Calculated properties

LAK on r2SCAN geometries gives a Ga atom (bonded to 4 O; 2.76 Å from the defect) at an O vacancy holding one H (charge +1; as H on metal; the missing O was bonded to 3 Ga; nearest metals Ga at 1.6 Å, Ga at 2.1 Å, Ga at 2.7 Å, Ga at 2.8 Å and In at 3.3 Å) in InGaZnO4 (amorphous, quench rate = 3 K/ps) (remark: such values missed their lab check; a learned potential made the glass; includes a lasting rearrangement of the glass) a gallium-71 quadrupolar coupling C_Q of 14.2 MHz.
r²SCAN gives a Ga atom (bonded to 4 O; to 5 O without the defect; 2.44 Å from the defect) at an O vacancy (charge +2; the missing O was bonded to 3 Ga; nearest metals Ga at 1.8 Å, Ga at 2.2 Å, Ga at 2.4 Å, Ga at 2.4 Å and Ga at 3.2 Å) in amorphous Ga2O3 (remark: such values missed their lab check; a learned potential made the glass; includes a lasting rearrangement of the glass) a gallium-71 quadrupolar coupling C_Q of 14.1 MHz and a ηQ of 0.21.